[LAK on r²SCAN geometries] amorphous In-Ga oxide (In:Ga = 1:2), O atom (bonded to 2 In and 2 Ga; 3.49 Å from the defect) at interstitial H (charge +1; as a hydroxyl; nearest metals Ga at 2.6 Å, Ga at 2.6 Å, Ga at 2.7 Å, Ga at 3.1 Å and In at 3.3 Å) (remark: such values missed their lab check; a learned potential made the glass; includes a lasting rearrangement of the glass): ¹⁷O quadrupole coupling C_Q (eQV_zz/h) = 3.22 MHz
[HSE06 on r²SCAN geometries] amorphous InGaZnO_x (In/Ga/Zn molar ratio 1/3/6), O atom (bonded to 1 Ga and 3 Zn at 1.87 to 2.24 Å), defect-free, quenched sample 7 (remark: such values missed their lab check; a learned potential made the glass; the sign means little, as η is near 1): ¹⁷O quadrupole coupling C_Q (eQV_zz/h) = 3.16 MHz